First-principles data

Calculations on GeSi₃C₃Sn (P3m1) (+0.75% biaxial strain in the (10-10) plane) with CHGNet 0.3.0 (machine-learned potential) yield an energy relative to the unstrained cell of 1.117 meV/atom and a mean in-plane stress, positive in tension of 1.553 GPa.